With RPBE//rev-vdW-DF2, we obtain for the reaction HCOOH* → HCO* + OH* on Ir(211) precovered with 1.6 (MeCp) per nm² (1.82 nm² cell) (remark: any barrier to entering the layer is left out) a transition-state energy referenced to the vapor-phase reactant of 0.22 eV. Calculations on HCOOH(ads) → COOH(ads) + H(ads) on Mo(321) at a N(CH$_3$)$_2$ precoverage of 3.6 nm⁻² (supercell area of 1.11 nm²) with optB88-vdW//rev-vdW-DF2 (remark: the same calculation in rev-vdW-DF2 missed its lab check on clean surfaces' barriers; any barrier to entering the layer is left out) yield a transition-state energy referenced to the vapor-phase reactant of -1.26 eV. Calculations on the reaction Ru(CH2CHCHCH2)(PhEt)* → Ru(cyclo[C(CH2CH2)CHCHCHCHCH])(CH2CHCHCH2)* + H* on Ru(10-15) precovered with 1.2 PhEt per nm² (1.69 nm² cell, PhEt: ethylbenzene) with optB88-vdW//rev-vdW-DF2 (remark: the same calculation in rev-vdW-DF2 missed its lab check on clean surfaces' barriers; the barrier may be too high, as the path starts above the reactants' lowest state) yield a transition-state energy referenced to the vapor-phase reactant of -3.78 eV. Calculations on the elementary step RhCl(PF3)2* → RhCl(PF3)* + PF3* on Rh(211) at an Al precoverage of 5.6 nm⁻² (1.78 nm² cell) with rev-vdW-DF2 (remark: this method missed its lab check on clean surfaces' barriers) yield a transition-state energy referenced to the vapor-phase reactant of -3.50 eV.